bare Mo(110) slab, reaction [O]* + Mo(CO)6 → [O]Mo(CO)5* + CO at a full inhibitor layer of butanoic acid (bound by nPrCOOH → C4H7O* + O* + ½ H2; 3.9 per nm²), less one molecule per cell,, simulation cell cross-section 1.54 nm²
functional: r2SCAN+rVV10
remark: not checked against measurements; other bonds change too
reaction energy (from the separated reactants to the adsorbed products): -1.60 eV
reaction energy (from the separated reactants to the separated products): -0.73 eV

bare Ru(0001), reaction Si(nBu)(OH)3 → C4H11O3Si* + H* (by O-H scission; Si(nBu)(OH)3 = butyltrihydroxysilane), 1.01 nm² cell
functional: rev-vdW-DF2//r2SCAN+rVV10
remark: not checked against measurements
reaction energy (from the separated reactants to the adsorbed products, with the surface annealed): -2.09 eV

NHNH* dissociation to 2 NH* on Ir(111)
functional: optB88-vdW//rev-vdW-DF2
remark: not checked against measurements
reaction energy (each species adsorbed separately): -1.49 eV

reaction Rh(CH2CHCHCH2)(Cp)* + O* → Rh(CH2CHCHCH)(Cp)* + OH* on Rh(111)
functional: RPBE//rev-vdW-DF2
remark: this method puts whole depositions too far uphill
reaction energy (each species adsorbed separately): -0.41 eV

Si(110), with one H on each top Si atom, etch step (*Si)(*SiH)2Si(OH) + H2O2(g) → (*SiH)2Si(OH)2 + *Si(OH) (H2O2 breaking the Si-Si back bond), 1.25 nm² cell
functional: RPBE//r2SCAN+rVV10
remark: not checked against measurements
reaction energy (from the separated reactants to the product): -3.87 eV

the reaction SiCl3N(C(CH3)(NCH(CH3)2))(CH(CH3)2)* → SiCl2N(C(CH3)(NCH(CH3)2))(CH(CH3)2)* + Cl* on Co/Si-terminated CoSi(100)
functional: RPBE//rev-vdW-DF2
remark: not checked against measurements; a lower, chelated state may have been missed
reaction energy (each species adsorbed separately): -1.14 eV

methylated amorphous SiO₂ with 2.8 Si-CH₃/nm² and 1.4 OH/nm² (model of SiOCH), reaction [CHO2]* + Ru(tmm)(CO)3 → [CHO2]Ru(tmm)(CO)2* + CO (Ru(tmm)(CO)3 = tricarbonyl(trimethylenemethane)ruthenium) at a full inhibitor layer of HCOOH (bound by HCOOH + OH* → CHO2* + H2O; 1.4 per nm²), simulation cell cross-section 1.45 nm²
functional: r2SCAN+rVV10
remark: not checked against measurements; one patch of a glass that a learned potential made; the slab may have a lower form
reaction energy (from the separated reactants to the adsorbed products): 1.07 eV
reaction energy (from the separated reactants to the separated products): 1.15 eV

GaAs(110), with one OH on each top Ga and one H on each top As, etch step *Ga + *OH + HBr(g) → *Ga-Br + H2O(g) (HBr turning OH into H2O), 1.35 nm^2 surface supercell
functional: r2SCAN+rVV10
remark: not checked against measurements; the surface is metastable, as it has a lower form
reaction energy (from the separated reactants to the separated products): -0.96 eV
reaction energy (from the separated reactants to the adsorbed products, before desorption): -1.48 eV
desorption energy of the gaseous product: 0.52 eV

bare W(110) slab, reaction aniline → NHPh* + H* (by N-H scission), simulation cell cross-section 1.13 nm²
functional: optB88-vdW//r2SCAN+rVV10
remark: not checked against measurements
reaction energy (from the separated reactants to the adsorbed products, with the surface annealed): -3.14 eV

TiN(111), with a full layer of O in the places of the next N, and H on one O in three, carrying the product of O-H* + MoCl5 → O-MoCl4* + HCl, reaction MoCl4* + H2 → MoHCl3* + HCl, simulation cell cross-section 0.93 nm²
functional: rev-vdW-DF2//r2SCAN+rVV10
remark: not checked against measurements; the precursor's own reaction is doubtful
reaction energy (from the separated reactants to the separated products): 1.09 eV

SiHCl(ads) → SiCl(ads) + H(ads) on the Cu(111) surface
functional: r2SCAN+rVV10//rev-vdW-DF2
remark: not checked against measurements
reaction energy (each species adsorbed separately): -0.25 eV

6-fold site of α-AlF₃(01-12), ligand transfer F* + SiCl4 → Cl* + SiFCl3, which hands Cl to a top Al atom (originally bonded to 6 F; already with 2 Cl in place of as many F), 1.92 nm^2 surface supercell
functional: r2SCAN+rVV10
remark: not checked against measurements; other bonds change too; the ligand ends on another atom
reaction energy (from the separated reactants to the separated products): 0.49 eV

scission of CH₂CH* into CH₂C* and H* on the (100) face of the δ phase of Ni₂Si terminated by Ni (axes b < a < c)
functional: RPBE//rev-vdW-DF2
remark: not checked against measurements
reaction energy (each species adsorbed separately): 0.41 eV